| Crystal | Case | Method | Remark | Result |
|---|---|---|---|---|
| amorphous TiSi2O6 | one triplet O2 molecule | transition-state theory on rev-vdW-DF2 on r2SCAN+rVV10 geometries | not checked against measurements; a learned potential made the glass; the search can miss sites where the gas takes an electron or reacts; uncertain by an order of magnitude or more; a real film may be far more permeable | log10 P (P in mol m⁻¹ s⁻¹ Pa⁻¹, dilute gas, 25 °C, median of 5 cells) -30.7; log10 P (P in mol m⁻¹ s⁻¹ Pa⁻¹, dilute gas, 200 °C, median of 5 cells) -25.0; log10 P (P in mol m⁻¹ s⁻¹ Pa⁻¹, dilute gas, 400 °C, median of 5 cells) -22.1; log10 P (P in mol m⁻¹ s⁻¹ Pa⁻¹, dilute gas, 900 °C, median of 5 cells) -19.0 |
| glassy As2Se3 | one N2 molecule, single-cell bottleneck, center-to-nearest-atom distance 2.2 Å in the pristine glass, closest approach 2.96 Å between N and As | transition-state theory on r2SCAN+rVV10 | not checked against measurements; a learned potential made the glass; a lower path may be missing; uncertain by an order of magnitude or more; a real film may be far more permeable | log10(P in mol/m/s/Pa) for the given cell, dilute-gas regime, 25 °C -30.1; log10(P in mol/m/s/Pa) for the given cell, dilute-gas regime, 200 °C -24.4; log10(P in mol/m/s/Pa) for the given cell, dilute-gas regime, 400 °C -21.5 |
| glassy GeSe2 | one CO molecule, single-cell bottleneck, center-to-nearest-atom distance 2.15 Å in the pristine glass, closest approach 3.03 Å between C and Se | transition-state theory on r2SCAN+rVV10 | not checked against measurements; a learned potential made the glass; uncertain by an order of magnitude or more; a real film may be far more permeable | log10(P in mol/m/s/Pa) for the given cell, dilute-gas regime, 25 °C -22.5; log10(P in mol/m/s/Pa) for the given cell, dilute-gas regime, 200 °C -19.6; log10(P in mol/m/s/Pa) for the given cell, dilute-gas regime, 400 °C -18.1 |